DFT results

With PET-OMat-S (machine-learned potential), we obtain for In$_6$PSb$_5$ (C222) (remark: without LO-TO splitting) a highest zone-center phonon of 267 cm-1.